{"compound": "freestanding anatase (I41/amd) TiO₂ (101) slab with 6 cation layers", "system": "2×1 cell, bare faces, 2 gallium in place of titanium and 1 oxygen vacancy per 39 Å² cell, dopants in the first cation layer from the surface", "method": "r2SCAN on r2SCAN+rVV10 geometries", "remark": "the same calculation in r2SCAN+rVV10 missed its lab check", "segregation energy from the film's middle (negative if favorable) [eV per Ga]": -0.304}